Computed values

chalcopyrite AgAlSe2 [I-42d], +2% uniaxial strain along [100], other dimensions held by PET-OMAD-S (machine-learned potential) -> E_strain 2.176 meV atom⁻¹, longitudinal stress in uniaxial tension (+) or compression (−) 1.445 GPa
NaLiRaSnSe4 [I-4], +3.6% uniaxial strain along [001], other dimensions held by r²SCAN+D3(BJ)+SOC -> E_strain 4.513 meV atom⁻¹, longitudinal stress in uniaxial tension (+) or compression (−) 1.333 GPa
Ag₃Na₃Sb₂ [R3̄m], +2% uniaxial strain parallel to [0001] by MACE-MPA-0 (machine-learned potential) -> E_strain 1.607 meV atom⁻¹, longitudinal stress in uniaxial tension (+) or compression (−) 0.951 GPa
ordered CdSn₀.₅Si₀.₅P₂ [I4̄], (110)-plane biaxial strain: +1.2% by PET-OMat-S (machine-learned potential) -> E_strain 2.639 meV atom⁻¹, avg. in-plane stress (+ = tension) 1.448 GPa
SnPbGe3Si3 [Pm], +1.6% biaxial strain in the (001) plane by DFT-r2SCAN -> E_strain 5.796 meV atom⁻¹, avg. in-plane stress (+ = tension) 2.181 GPa
Ba₂NF [R3̄m], (0001)-plane biaxial strain: +1.6% by DFT-r2SCAN -> E_strain 3.412 meV atom⁻¹, avg. in-plane stress (+ = tension) 1.475 GPa
Mg₃BN₃ [P6₃/mmc], (0001)-plane biaxial strain: +1.5% by DFT-PBEsol -> E_strain 3.512 meV atom⁻¹, avg. in-plane stress (+ = tension) 3.058 GPa
ceria (CeO₂), strained +3% in shear between [001] and [110] by optB88-vdW -> E_strain 0.658 meV atom⁻¹, shearing stress 0.588 GPa
wurtzite CdO, (101̄0) in-plane biaxial strain of +4.5%, no out-of-plane cell relaxation by DFT-PBEsol -> E_strain 39.40 meV atom⁻¹, avg. in-plane stress (+ = tension) 8.088 GPa
zinc-blende BeS [F-43m], -1.5% biaxial strain in the (111) plane by WC -> E_strain 5.219 meV atom⁻¹, avg. in-plane stress (+ = tension) -3.675 GPa
cinnabar (HgS), (101̄0) in-plane biaxial strain of -4.5%, no out-of-plane cell relaxation by rev-vdW-DF2 (remark: doubtful: two programs disagree under rev-vdW-DF2) -> E_strain 21.48 meV atom⁻¹, avg. in-plane stress (+ = tension) -3.654 GPa
RbHS [Cmcm], (001)-plane biaxial strain: +1% by DFT-r2SCAN -> E_strain 0.361 meV atom⁻¹, avg. in-plane stress (+ = tension) 0.221 GPa
TiN, (111)-plane biaxial strain: -1% by MEAM (force field) -> E_strain 3.841 meV atom⁻¹, avg. in-plane stress (+ = tension) -6.578 GPa
Pb3SnSeTe3 [P4/mmm], +3% biaxial strain in the (001) plane, other dimensions held by optB88-vdW -> E_strain 20.15 meV atom⁻¹, avg. in-plane stress (+ = tension) 2.850 GPa
normal spinel Al₂MgO₄, (111) in-plane biaxial strain of -2.4%, no out-of-plane cell relaxation by rigid-ion Morse (force field) -> E_strain 17.93 meV atom⁻¹, avg. in-plane stress (+ = tension) -13.44 GPa
Ga3N2As [P3m1], +1% biaxial strain in the (10-10) plane by PET-MAD-S 1.6 (machine-learned potential) -> E_strain 2.187 meV atom⁻¹, avg. in-plane stress (+ = tension) 2.337 GPa
ordered InP₀.₂Sb₀.₈ [R3m], (0001)-plane biaxial strain: +1.5% by HISS -> E_strain 4.935 meV atom⁻¹, avg. in-plane stress (+ = tension) 1.583 GPa
In₅NP₂As₂ [R3m], (0001)-plane biaxial strain: -0.8% by DFT-HSE06 -> E_strain 1.424 meV atom⁻¹, avg. in-plane stress (+ = tension) -1.145 GPa
orthorhombic tridymite (SiO2) [C2221], -2% uniaxial strain along [001] by DFT-PBEsol -> E_strain 0.826 meV atom⁻¹, longitudinal stress in uniaxial tension (+) or compression (−) -0.904 GPa
ordered In₀.₂₅Ga₀.₂₅Al₀.₅Sb₀.₅As₀.₅ [Cm], +3.6% uniaxial strain parallel to [010] by DFT-r2SCAN -> E_strain 9.048 meV atom⁻¹, longitudinal stress in uniaxial tension (+) or compression (−) 2.891 GPa
CdZnSeTe [Pmm2], +2% biaxial strain in the (001) plane by DFT-PBEsol -> E_strain 3.375 meV atom⁻¹, avg. in-plane stress (+ = tension) 1.021 GPa
GaAlAsSb [Pmm2], -1.5% biaxial strain in the (001) plane, other dimensions held by DFT-PBEsol -> E_strain 5.344 meV atom⁻¹, avg. in-plane stress (+ = tension) -2.200 GPa
KSrCO3F [P-6m2], -2% biaxial strain in the (0001) plane by AM05 -> E_strain 5.434 meV atom⁻¹, avg. in-plane stress (+ = tension) -2.483 GPa
wurtzite SiC, -1.2% uniaxial strain parallel to [11̄00] by SevenNet-l3i5 (machine-learned potential) -> E_strain 1.540 meV atom⁻¹, longitudinal stress in uniaxial tension (+) or compression (−) -3.908 GPa